First-principles data

With DFT-PBEsol, we obtain for Zn_In in Mg-In compound Mg7In in No. 12 (substitution level 1/4) a substitutional energy of 0.5 eV.

With DFT-HSE06, we obtain for S substituting for O in La3ScO in R-3m (1 in 7) a substitutional energy of 2.0 eV.

Calculations on Ta substituting for V in VNi3Se4 in P-43m (1 in 4) with DFT-PBEsol yield a substitutional energy of 0.3 eV.

Calculations on Pd_Al in B20 PtAl (substitution level 1/16) with PET-OMat-S (machine-learned potential) yield a substitutional energy of 1.8 eV.